First-principles data

TlMnInF6 [P-31c]
functional: r2SCAN+U shifted to the HSE06 gap
refractive index at long wavelengths: 1.54
electronic permittivity: 2.37
refractive index at 589 nm: 1.56
birefringence at long wavelengths: 0.006
birefringence at 589 nm: 0.006
Abbe number: 43